* CaF2-type CoSi2, (1 1 1) slab, 15.5 Å thick: DFT-r2SCAN specific surface energy 1.69 J/m²
* CuAl [P4/mmm], (1 1 0) slab, 15.8 Å thick: PET-OMat-S (machine-learned potential) specific surface energy 1.21 J/m²
* AgCo [P-6m2], (11-20) slab, 6.7 Å thick: EAM (force field) specific surface energy 1.29 J/m²
* InAl5As6 [Cm], (0 1 0) slab, 6.1 Å thick: revPBE (remark: doubtful: it includes the strain energy of another functional's geometry) specific surface energy 0.67 J/m²
* Fe2BaSe3 [Pnma], (0 0 1) slab, 4.5 Å thick: SevenNet-0 (machine-learned potential) (remark: not the ground state) specific surface energy 0.38 J/m²
* PNbS4 [I-4], (1 0 0) slab, 11.3 Å thick: revPBE (remark: doubtful: it includes the strain energy of another functional's geometry) specific surface energy -0.30 J/m²
* WGeSi [I4mm], (1 1 0) slab, 7.0 Å thick: DFT-PBE specific surface energy 1.91 J/m²
* CuPt-ordered In2AsSb [R3m], (11-20) slab, 8.9 Å thick: DFT-PBEsol specific surface energy 0.44 J/m²
* ThSb2 [P4/nmm], (100) surface, 4.4 Å film: rev-vdW-DF2 (remark: doubtful: it includes the strain energy of another functional's geometry) specific surface energy 0.99 J/m²
* rock-salt SnSe, (1 1 0) slab, 14.7 Å thick: WC (remark: doubtful: it includes the strain energy of another functional's geometry) specific surface energy 0.47 J/m²
* AlGa2P2As [P3m1], (11-20) slab, 5.9 Å thick: SevenNet-l3i5 (machine-learned potential) specific surface energy 0.76 J/m²
* Al4Sr [I4/mmm], (1 0 0) slab, 13.2 Å thick: PET-OMat-S (machine-learned potential) specific surface energy 0.74 J/m²
* Hg5S2Se2Te [Imm2], (100) surface, 4.3 Å film: PET-OMat-S (machine-learned potential) specific surface energy 0.08 J/m²
* Ba2SnO4 [I4/mmm], (001) surface, 20.2 Å film: WC specific surface energy 0.63 J/m²
* C40 TaSi2, (0001) slab, 10.9 Å thick: PET-OMat-S (machine-learned potential) specific surface energy 1.96 J/m²
* hcp Au [P6_3/mmc], (0001) slab, 17.1 Å thick: DFT-PBE (remark: doubtful) specific surface energy 0.63 J/m² [experimental value: Au (fcc, Fm-3m): mean surface energy = 1.4 J/m²]
* MnP-type PdSi [Pnma], (0 1 0) slab, 8.7 Å thick: PET-OMat-S (machine-learned potential) specific surface energy 1.20 J/m²
* Bi2O2Se [I4/mmm], (100) surface, 3.9 Å film: PBE+D3(BJ) (remark: doubtful: it includes the strain energy of another functional's geometry) specific surface energy 0.63 J/m²
* TiCoSi [Pnma], (010) surface, 7.3 Å film: PET-MAD-S 1.6 (machine-learned potential) specific surface energy 2.90 J/m²
* zinc-blende AlP [F-43m], (1 1 0) slab, 5.8 Å thick: DFT-r2SCAN (remark: doubtful: it includes the strain energy of another functional's geometry) specific surface energy 1.11 J/m²
* Fe [Fm-3m], (0 0 1) slab, 5.1 Å thick: PET-OMat-S (machine-learned potential) specific surface energy 2.47 J/m² [experimental value: Fe (Im-3m): mean surface energy = 1.95 J/m²]
* Sn2GeSeTe2 [P3m1], (11-20) slab, 4.3 Å thick: DFT (LDA) (remark: doubtful: it includes the strain energy of another functional's geometry) specific surface energy 0.33 J/m²
* PtK2C2 [P-3m1], (11-20) slab, 10.2 Å thick: vdW-DF-C09 (remark: doubtful: it includes the strain energy of another functional's geometry) specific surface energy 0.51 J/m²
* ZnMgO2 [P3m1], (11-20) slab, 9.8 Å thick: PET-OMat-S (machine-learned potential) specific surface energy 1.12 J/m²
* hexagonal InGaO3 [P63/mmc], (10-10) surface, 8.6 Å film: MACE-MPA-0+D3(BJ) (machine-learned potential) specific surface energy 1.14 J/m²
* ReSTe [F-43m], (0 0 1) slab, 5.1 Å thick: PET-MAD-S 1.6 (machine-learned potential) specific surface energy 0.64 J/m²
* Zn3Cd2S4Te [R3m], (11-20) slab, 4.1 Å thick: revPBE+D3 (remark: doubtful: it includes the strain energy of another functional's geometry) specific surface energy 0.46 J/m²
* PdSbTe [P2_13], (0 0 1) slab, 6.6 Å thick: optB86b-vdW (remark: doubtful: it includes the strain energy of another functional's geometry) specific surface energy 0.70 J/m²
* Heusler AlAu2Mn, (1 1 0) slab, 6.8 Å thick: PET-OMat-S (machine-learned potential) specific surface energy 0.90 J/m²
* PtNi [R-3m], (11-20) slab, 8.0 Å thick: SevenNet-0 (machine-learned potential) specific surface energy 1.99 J/m²
* AlYLuMg [F-43m], (1 1 0) slab, 7.6 Å thick: DFT-PBE (remark: doubtful: it includes the strain energy of another functional's geometry) specific surface energy 1.08 J/m²
* FeB4 [Pnnm], (0 1 0) slab, 10.5 Å thick: DFT-PBE (remark: doubtful: it includes the strain energy of another functional's geometry) specific surface energy 3.47 J/m²